Calculated properties

Within r2SCAN, LiRhGe2O6 [C2/c] is found to have an E_f of -1.6 eV/atom.
Within HSE06, ZnCu2B2S5 [Cm] is found to have an E_f of -0.5 eV/atom.
Within HSEsol, AgSn2SbSe4 [R-3m] is found to have an E_f of -0.3 eV/atom.
AuAgSe2 [P21/c] was studied in HSE06, where its E_f equals -0.1 eV/atom.
Sn2Nb3Ti3 [C2221] was studied in PBE, where its E_f equals -0.2 eV/atom.
Mn2RuO6 [P42/mnm] was studied in r2SCAN+U, where its E_f equals -1.7 eV/atom.
Within r2SCAN+rVV10, BaTc2Bi2 [I4/mmm] is found to have an E_f of 0.0 eV/atom.
Ca2VSbO6 [P21] (no spin) was studied in r2SCAN, where its E_f equals -2.7 eV/atom.